crystal	symmetry	system	theory	result
Ca₂MgTe₃	P3̄m1	-	PBEsol	K_0 43 GPa
Ge₃Si₃C₂	Pmm2	-	HSE06	mean atomic volume 15.8 A^3/atom
Y2PdTe	R-3m	-	SevenNet-0 (machine-learned potential)	elastic constant C44 30.38 GPa; ν (Hill average) 0.346; longitudinal sound velocity v_l (polycrystalline) 3.985 km s⁻¹; polycrystalline shear wave velocity 1.933 km s⁻¹; Debye characteristic temperature from elastic data 212.6 K
Zn2SSe	P-4m2	-	LDA	lowest q = 0 optical phonon frequency ν_opt (minus sign if imaginary) 62.97 cm-1
Sn7Se5Te2	R-3m	+6.75% shear strain between [11-20] and [0001]	PBEsol	elastic strain energy 19.69 meV per atom; σ_shear 3.378 GPa
Au₂In₂BiSb	P4̄m2	+2% biaxial strain in the (001) plane	r2SCAN+SOC	electronic density of states near the Fermi level (within about 0.2 eV) 0.373 states/eV per atom; elastic strain energy 6.329 meV per atom; avg. in-plane stress (+ = tension) 1.770 GPa
double perovskite MgLa₂GeO₆	-	at 15 GPa	HSE06	mean atomic volume 10.8 A^3/atom
chalcopyrite CuBS₂	-	-	PET-OMAD-S (machine-learned potential)	mean atomic volume 13.7 A^3/atom